First-principles data

ωB97M-V/SMD//B3LYP-D4 predicts that the second intermediate formed as aqueous H2O2 oxidizes the In-P bond of In(OH)2(H2O)-PH2 (cluster model of InP) (no further explicit waters, etchant at 1 mol/L, multistep oxidation; at this point: with the bond whole and a new group other than water on the metal) has an In–P(leaving group) Wiberg bond index of 0.46, a net atomic charge of the indium centre from intrinsic atomic orbitals of 1.48 e and an intrinsic atomic orbital (IAO) charge of the departing phosphorus of 0.20 e.